Simulation summary

Q: What does ωB97M-V/SMD//B3LYP-D4 give for the second intermediate in the aqueous cleavage of the Y-O bond of Y(OH)2(H2O)-OSi(OH)3 (a cluster model of a silicate of Y) by H3PO4 (3 further explicit waters, etchant at 1 mol/L, a path on which the metal first binds the new group; at this point: with the bond whole and a new group other than water on the metal)?
A: The Wiberg bond order (WBO) of the yttrium–oxygen bond to the leaving group is 0.58 and the net atomic charge of the leaving O from IAO population analysis is -1.02 e.